Calculated properties

At the r2SCAN level, an O-on-C substitution (O_C) (site 1 of 3) in Ti3MoC3N (space group R3m, no. 160) (on 1 of 12 sublattice sites) shows a substitution energy of -3.42 eV. At the LDA level, Si substituting for Ni in B2 NiAl (space group Pm-3m) (1 in 16) (remark: doubtful: it includes the strain energy of another functional's geometry) shows a substitution energy of 2.16 eV.